At the DFT-PBEsol level, Hf3Mn3Ru4Ir2 [P4/mmm] shows a transverse speed of sound in a polycrystal of 2.643 km/s and an elastic Debye temperature of 357.0 K.